DFT results

tetragonal AgHfNb (P4/nmm, tetragonal), (100) slab, 6.8 Å slab | DFT-HSE06 (remark: doubtful: it includes the strain energy of another functional's geometry) | surface energy σ 2.03 J/m²
SrSiO3 (Pna21), (010) surface, 11.3 Å film | DFT-r2SCAN | surface energy σ 0.63 J/m²
orthorhombic calcium peroxide (Pna2₁, orthorhombic), (100) slab, 7.0 Å slab | DFT-PBEsol | surface energy σ 1.12 J/m²
rhombohedral LaLuO₂ (R3̄m, rhombohedral), (112̄0) slab, 8.4 Å slab | SG4 (remark: doubtful: it includes the strain energy of another functional's geometry) | surface energy σ 1.51 J/m²
In5N3As2 (R-3m), (11-20) surface, 6.9 Å film | DFT-PBEsol | surface energy σ 0.64 J/m²
La2S3 (C2/m), (010) surface, 6.3 Å film | r2SCAN+SOC (remark: doubtful: it includes the strain energy of another functional's geometry) | surface energy σ 0.49 J/m²
Hf4SiP (P4/mcc), (101) surface, 4.0 Å film | PET-OMAD-S (machine-learned potential) | surface energy σ 2.05 J/m²
hexagonal Ni₃Ta₂Zn (P6₃/mmc, hexagonal), (101̄0) slab, 12.6 Å slab | DFT-HSE06 (remark: doubtful: it includes the strain energy of another functional's geometry) | surface energy σ 2.60 J/m²
MgInVCl6 (P312), (11-20) surface, 9.5 Å film | DFT-r2SCAN (remark: doubtful: the reference from which the result counts may be unsound) | surface energy σ 0.17 J/m²
monoclinic Al₂As₄Ga₃P (Cm, monoclinic), (010) slab, 8.0 Å slab | r2SCAN+D3(BJ)-ATM | surface energy σ 0.92 J/m²
tetragonal Al₂BaGe₂ (I4/mmm, tetragonal), (100) slab, 8.5 Å slab | DFT-PBEsol | surface energy σ 0.82 J/m²
cubic AuInSn (F4̄3m, cubic), (110) slab, 11.7 Å slab | r2SCAN+SOC (remark: doubtful: it includes the strain energy of another functional's geometry) | surface energy σ 0.58 J/m²
orthorhombic OZr₂ (Pnnm, orthorhombic), (001) slab, 9.6 Å slab | DFT-PBEsol | surface energy σ 1.90 J/m²
B19′ PdTi, (010) slab, 6.8 Å slab | DFT-HSE06 (remark: doubtful: it includes the strain energy of another functional's geometry) | surface energy σ 1.95 J/m²
tetragonal CaPb (P4/mmm, tetragonal), (110) slab, 15.1 Å slab | PET-OMAD-S (machine-learned potential) | surface energy σ 0.44 J/m²
triclinic CaO₄Sb (P1̄, triclinic), (110) slab, 11.4 Å slab | DFT-r2SCAN | surface energy σ 0.82 J/m²
Cu6Zn5Al (Cmmm), (010) surface, 6.3 Å film | DFT-HSE06 (remark: doubtful: it includes the strain energy of another functional's geometry) | surface energy σ 1.24 J/m²
tetragonal FePt₄ (I4/m, tetragonal), (110) slab, 4.3 Å slab | DFT-HSE06 (remark: doubtful: it includes the strain energy of another functional's geometry) | surface energy σ 2.26 J/m²
Cr3C2 (R-3c), (0001) surface, 6.8 Å film | DFT-r2SCAN | surface energy σ 2.90 J/m²
rhombohedral HgS₂SeZn₂ (R3m, rhombohedral), (112̄0) slab, 9.8 Å slab | vdW-DF3-opt1 (remark: doubtful: it includes the strain energy of another functional's geometry) | surface energy σ 0.32 J/m²
tetragonal BiIn₂P (I4̄2d, tetragonal), (110) slab, 8.9 Å slab | DFT-PBEsol | surface energy σ 0.45 J/m²
tetragonal AlAuTa₂ (I4/mmm, tetragonal), (100) slab, 3.9 Å slab | vdW-DF3-opt1 (remark: doubtful: it includes the strain energy of another functional's geometry) | surface energy σ 2.30 J/m²
Au8Ag3 (C2/m), (100) surface, 8.8 Å film | EAM (force field) | surface energy σ 1.17 J/m²
rhombohedral INa₂O₆Sc (R3̄, rhombohedral), (112̄0) slab, 5.5 Å slab | r2SCAN+D3(BJ) | surface energy σ 1.48 J/m²